First-principles data

r2SCAN+rVV10 run on monoclinic ErNaCl4 [P2/c, no. 13] finished: n(Er 5d) per atom summed over filled states = 1.6, n(Cl 3p) per atom summed over filled states = 5.5, mean energy of the filled chlorine 3p states measured from the valence band edge = -1.31 eV
r²SCAN run on rhombohedral Ag2Cu9Ca [R-3m, no. 166] finished: n(Cu 3d) per atom summed over filled states = 9.8, centre of gravity of the occupied Cu 3d states with respect to the Fermi energy = -3.01 eV, n(Ag 4d) per atom summed over filled states = 9.9, centre of gravity of the occupied Ag 4d states with respect to the Fermi energy = -4.83 eV
r²SCAN run on YbRh2Ge2 [I4/mmm] finished: n(Yb 5d) per atom summed over filled states = 1.8, centre of gravity of the occupied Yb 5d states with respect to the Fermi energy = -4.31 eV, n(Yb 4f) per atom summed over filled states = 13.7, centre of gravity of the occupied Yb 4f states with respect to the Fermi energy = -0.34 eV, n(Rh 4d) per atom summed over filled states = 8.4, centre of gravity of the occupied Rh 4d states with respect to the Fermi energy = -3.10 eV
r2SCAN+rVV10 run on monoclinic La6Sb2As3Te [C2/m, no. 12] finished: n(La 5d) per atom summed over filled states = 2.0, n(La 4f) per atom summed over filled states = 0.2, centre of gravity of the occupied La 4f states with respect to the Fermi energy = -1.89 eV, n(Sb 5s) per atom summed over filled states = 1.5, centre of gravity of the occupied Sb 5s states with respect to the Fermi energy = -8.84 eV, n(Sb 5p) per atom summed over filled states = 3.7